Ta2WS4Se2 (P-6m2), -4.5% biaxial strain in (0001), no Poisson relaxation; rev-vdW-DF2; calculated E_gap: 0.0 eV
SnPbTe2 (P4/mmm), under biaxial strain of -0.75% in the (001) plane; MS-PBEl; strain energy per atom: 1.460 meV atom⁻¹; avg. in-plane stress (+ = tension): -0.946 GPa
Co3NbV2 (P4/mmm); PBEsol; ρ_calc: 8.402 g/cm^3; average nearest-neighbor distance: 2.457 angstrom; lattice parameter a: 2.779 angstrom; c lattice constant: 9.513 angstrom; ⟨dNN⟩ (Co site, 12-fold coordination): 2.614 angstrom
lanthanum hexaboride (P4/mmm), in the unit cell of PuB6; SevenNet-l3i5 (machine-learned potential); B0: 199 GPa; vs experimental value: unstrained LaB6 (CaB6 type, Pm-3m): bulk modulus = 164 GPa
Bi2Sb2Te3S3 (Pm); r²SCAN+rVV10; formation energy per atom: -0.3 eV atom⁻¹
TeAsI (P21/m); rev-vdW-DF2; formation energy per atom: -0.3 eV atom⁻¹
W3BC3 (Imm2); PBEsol; cell volume per atom: 10 A^3/atom
W2Ti3Hf2N7 (R3m); PET-OMat-S (machine-learned potential) (remark: without LO-TO splitting); highest-frequency Γ mode without LO–TO splitting: 560 cm-1